Calculated properties

At the PBEsol level, diffusion of silver along the Σ3 (112)[1-10] symmetrical tilt grain boundary in face-centered cubic rhodium (remark: the same calculation in r2SCAN missed its lab check) shows a segregation energy relative to the most stable site in bulk Rh (negative = favourable) of -0.36 eV.